Computed values

1. In1 La1 S3 Se1 Sr1 (Pnma): r2SCAN+rVV10 density 4.95 g cm⁻³, energy relative to competing phases 31 meV per atom, E_coh 4.83 eV atom⁻¹
2. titanium vanadium carbide (Ti₅V₄C₆) (C2/m): r2SCAN meta-GGA density 5.15 g cm⁻³, energy relative to competing phases 34 meV per atom, E_coh 6.63 eV atom⁻¹, electronic density of states at the Fermi level N(E_F) 0.39 per eV per atom
3. lutetium technetium germanide (Lu₂Tc₃Ge) (P6₃/mmc): r2SCAN meta-GGA density 11.26 g cm⁻³, energy relative to competing phases 25 meV per atom, E_coh 5.65 eV atom⁻¹, electronic density of states at the Fermi level N(E_F) 0.61 per eV per atom
4. magnesium ditelluride (P3̄m1): rev-vdW-DF2 density 5.40 g cm⁻³, energy relative to competing phases 276 meV per atom, electronic density of states at the Fermi level N(E_F) 0.59 per eV per atom
5. Ba-La compound BaLa₈ (I4/mmm): r2SCAN+rVV10 density 6.12 g cm⁻³, energy relative to competing phases 79 meV per atom, E_coh 3.95 eV atom⁻¹, electronic density of states at the Fermi level N(E_F) 1.50 per eV per atom
6. stannite Cu₂HgSnSe₄ (I4̄2m): r2SCAN meta-GGA density 6.41 g cm⁻³, energy relative to competing phases -1 meV per atom, E_coh 3.04 eV atom⁻¹ [measured: density = 6.45 g/cm³ (tetragonal, experimental density)]
7. ZnBePN3 (Pna21): r2SCAN meta-GGA density 4.49 g cm⁻³, E_coh 4.66 eV atom⁻¹
8. barium gold telluride (BaAu₂Te₂) (Fmmm): r2SCAN+rVV10 density 8.46 g cm⁻³, energy relative to competing phases 112 meV per atom, E_coh 3.70 eV atom⁻¹